Within BEEF-vdW on rev-vdW-DF2 geometries, an ordered monolayer of the carboxylic acid C11H5F17O2 (R-COOH → RCOO* + H*, R = 1H,1H,2H,2H-perfluorodecyl, H* on a surface anion) on unmodified MgO (100) surface (Γ = 2.84 molecules nm⁻², 1/cell) (remark: this kind of calculation missed its lab check; such changes were mostly too negative) is found to have a coating-induced vacuum level shift without band bending of 2.19 eV. A Ga atom (bonded to 5 O at 1.86 to 2.23 Å) in a-GaZnO (Ga:Zn = 1:1) (quenched structure 4, no defects) was studied in LAK on r2SCAN geometries (remark: such values missed their lab check; a learned potential made the glass), where its ⁷¹Ga quadrupole coupling C_Q (eQV_zz/h) equals -16.5 MHz. the clean Ru(10-10) surface after uptake of 13.1 Br atoms/nm² (surface unit cell of 0.92 nm²) was studied in rev-vdW-DF2//r2SCAN+rVV10 (remark: a rebuilt layer, which a real surface needn't reach; its electronic state is in doubt; r2SCAN+rVV10 missed its lab check on level shifts; r2SCAN+rVV10's magnetism here may be an artefact), where its E_vac − E_F equals 6.15 eV and its ΔΦ relative to the unmodified surface equals 1.14 eV. Within r2SCAN on r2SCAN+rVV10 geometries, a surface O atom (bonded to H and La, and to Ta of the adsorbate; donating an H bond to O; 0.3 Å above the adsorbate-free surface's top heavy atom) beside the adsorbed product of the step O-Ta(NMe2)4* + H2O → O-Ta(NMe2)3(OH)* + HNMe2 (earlier: Ta(NMe2)5 binds at O-H and loses NMe2 as HNMe2) on hydroxyl-terminated hexagonal La2O3(0001) with a surface OH density of 10.0 nm⁻² (at a coverage of 0.83/nm²) (remark: one of several forms of this termination; the surface is metastable, as it has a lower form; the product may have lower forms; a little less sure, as it converged slowly) is found to have an atoms-in-molecules (AIM) charge on O with the core vacancy present and its charge counted of -1.04 e. Within ωB97M-V/C-PCM//B3LYP-D4, the wet-etch reaction in which liquid water breaks the Si-Si bond of silicon modeled as a Si(SiH3)(OH)2-SiH3 cluster (2 additional explicit water molecules, pure water, direct pathway without an adduct) (remark: this method missed its lab check; a lower path may exist) is found to have an effective activation Gibbs energy at 25 °C (maximum rise above the lowest preceding minimum, reactants included) of 102.8 kJ mol⁻¹ and a log10 of the Eyring rate constant per bond (s⁻¹) in pure water at 25 °C of -5.2. An ordered monolayer of the thiol C11H22S (R-SH → RS* + H*, R = undec-10-enyl, H* on a surface anion) on unmodified AlN (10-10) surface (Γ = 3.24 molecules nm⁻², 1/cell) was studied in r2SCAN+rVV10 on rev-vdW-DF2 geometries (remark: not checked against measurements), where its reaction energy per molecule relative to the uncoated surface and gas-phase molecules (negative = favorable) equals -3.99 eV. Within r2SCAN+rVV10, the band of the bend of SiH bonded to Ge and two Si (2 modes per cell) beside the reacting site before the step Si2H6(g) → Si2H5* + H* (at two bonded surface atoms (bare Ge and bare Ge)) on H-terminated Si(110) (apart from the reaction site) (1.3 nm² supercell) is found to have a harmonic wave number of the lowest-energy mode in the band of 609 1/cm and a harmonic wavenumber of the highest mode in the band of 639 1/cm. Within RPBE, Ti2AlC (space group P6_3/mmc, hexagonal) (MAX phase, shear on the (10-10) plane in the [-12-10] direction, all other stress components relaxed) is found to have a τ_true at shear strain γ = 21% of 17.7 GPa, a τ_true at shear strain γ = 22.8% of 17.6 GPa and a τ_true at shear strain γ = 24.5% of 16.6 GPa. Within HSE06 ΔSCF on r2SCAN+rVV10 geometries, a Cl atom (in Cl3Si; bonded to Si; Cl-Si 2.03 Å; one of 4 alike) of the adsorbed product of the step Si2Cl6 → SiCl3* + SiCl3* (SiCl3 = trichlorosilyl) on bare InP(110) (coverage 0.68 per nm²) (remark: not checked against measurements; the product may have lower forms) is found to have a Cl 2p3/2 XPS chemical shift referenced to the Cl atom bonded to Si in the free Si2Cl6 molecule of -1.40 eV. Within r2SCAN+rVV10, wurtzite-type ZnO with lithium substituted on 4.17% and scandium on 4.17% of the cation sites (cell relaxed to zero stress, single Zn44Li2Sc2O48 SQS, lowest-energy polarization inversion path found with no imposed uniformity, 48 f.u.) (remark: not checked against measurements) is found to have an energy barrier for polarization reversal of 61.4 meV per formula unit. an ordinary Si–N bond near the interface between the Si3N4 film and the polar surfaces of Al0.25Ga0.75N (1.1 Å into the amorphous Si3N4 from interface 2, the N face, (000-1), of Al0.25Ga0.75N against Si3N4, total charge 0, reaction: Si-N + H2 → Si-H + H-N) was studied in r2SCAN + harmonic transition-state theory (remark: one path at one site in one model; the bonds that change differ from those named; only H's modes are counted; no tunnelling; not checked against measurements), where its forward H/D kinetic isotope effect at 125 °C equals 1.1, its forward H/D kinetic isotope effect at 400 °C equals 1.4, its H/D KIE for the reverse step at 125 °C equals 2.3 and its H/D KIE for the reverse step at 400 °C equals 1.7. The reaction Sn(CH3COO)* + 3 F* → Sn vacancy + SnF3(CH3COO)(g) at a top Sn atom (originally bonded to 6 F) on SnF4(001) (1.65 nm² cell) was studied in rev-vdW-DF2//r2SCAN+rVV10 (remark: not checked against measurements), where its E_des of the etch product equals 3.31 eV. a missing O atom near the Si(001) interface with nitrided SiO2 (within a-SiO2, 1.1 Å beyond interface 1, first shell of 2 Si) was studied in HSE06 hybrid DFT (remark: one site in one model), where its total spin magnetization in charge state +2 equals 0.00 Bohr magnetons and its d_min(Si–Si) across the vacancy, q = +2 equals 5.03 angstrom. Within r2SCAN+rVV10 on r2SCAN geometries, an extra La atom in hydrogenated amorphous silicon carbonitride (SiCN:H) with 39% H (charge +1, Fermi level at mid-gap, mean over cells' lowest sites) (remark: not checked against measurements; the glass is a bond-switching model) is found to have an incorporation energy with respect to bulk La of -1.27 eV. the reaction SiH3Cl* → SiH2Cl* + H* on Si-terminated C54-TiSi2(111) precovered with 3.9 (Cp) per nm² (1.82 nm² surface supercell) was studied in rev-vdW-DF2 (remark: this method missed its lab check on clean surfaces' barriers; the layer has a lower arrangement that the search missed; the barrier may be too high, as the path starts above the reactants' lowest state; the path may rise further; only an estimate, as no saddle converged), where its activation energy from the adsorbed reactant equals 1.05 eV and its transition-state energy referenced to the vapour-phase reactant equals 0.65 eV. Within r2SCAN on r2SCAN+rVV10 geometries, a C atom (in C11H22HfN3; bonded to 2 C and Hf, and to Si of the surface) of reacted HfCp(NMe2)3 (split into C11H22HfN3 (on N and Si) and H (on N)) on clean β-Si3N4(0001) surface (at a coverage of 0.67/nm²) (remark: the surface is metastable, as it has a lower form; other products may be lower) is found to have a net Bader charge of the carbon atom in the ground state of -0.75 e, an atoms-in-molecules (AIM) charge on C with the core vacancy present and its charge counted of -1.46 e and an extra electrons in the adsorbate's Bader volumes with the core hole relative to the ground state (overestimate of charge transfer) of 0.21.